Computed values

With ωB97M-V//ωB97X-D3(BJ), we obtain for the gas-phase dissociative ionization e⁻ + Rh(chd) → Rh⁺ + chd + 2 e⁻ (chd: 1,3-cyclohexadiene) (remark: not checked against measurements; unsure, as CCSD(T) disagrees; an atom's spin-orbit lowering may be too small) a thermochemical threshold at 0 K of 9.10 eV.